DFT results

We ran DFT-r2SCAN on an O atom (neighbours Zn at 1.96 Å (which has 4 O), In at 2.28 Å (5 O), In at 2.30 Å (6 O), In at 2.31 Å (3 O); 3.04 Å from the defect) at an O vacancy holding one H (charge -1; as H on metal; the missing O was bonded to 2 In and 1 Zn; nearest metals In at 1.4 Å, In at 2.4 Å, Zn at 2.6 Å, Ga at 3.1 Å and In at 3.7 Å) in low-density non-crystalline InGaZnO$_{4}$ (mass density 4.75 g/cm³) (remark: such values missed their lab check; a learned potential made the glass; metals trap two of the electrons, and in HSE06 such forms are almost never as stable as charge +1; the sign means little, as η is near 1) and found that its quadrupole coupling C_Q of ¹⁷O is -2.09 MHz and its field-gradient asymmetry η is 0.84.
When AlMe3 adsorbed on α-cristobalite SiO2(101) with 4.9 Si-CH3 per nm² (coverage 0.61 per nm², intact) is calculated with ωB97M-V//r²SCAN+rVV10 (remark: not checked against measurements; counts from the monomer, though the vapour can be largely dimers), the adsorption energy (negative if bound) is -0.45 eV.